Formula  Space group  Theory  net magnetization per magnetic atom after relaxation of the spin directions [Bohr magnetons]
KMnRhS₃  Cmcm  DFT-r2SCAN  0.00
Fe₂O₃  Cmc2₁  r2SCAN+U  0.00